Computed values

## m-ZrO2, complex of Ge incorporated on the Zr sublattice and Si incorporated on the Zr sublattice, charge -1, spin 1/2, about C1 symmetry, nucleus: Zr with 7 O at 2.05 to 2.27 Å, 3.64 Å from the atom with the most spin
HSE06 hybrid DFT results
remark: this charge is never the stable one; the isotropic part lacks core polarization
⁹¹Zr anisotropic hyperfine coupling constant b (A∥ = a + 2b): -1.17 MHz

## ordered Hf0.5Zr0.5O2 [Pc, no. 7], complex of Y incorporated on the Hf sublattice and the H interstitial, polar orthorhombic phase, Hf and Zr in alternate (001) planes, charge +1, spin 1/2, about C1 symmetry, nucleus: Zr with 7 O at 2.09 to 2.27 Å, 2.11 Å from the atom with the most spin
PBEsol on HSE06 geometries results
remark: the isotropic part lacks core polarization
⁹¹Zr anisotropic hyperfine coupling constant b (A∥ = a + 2b): 0.21 MHz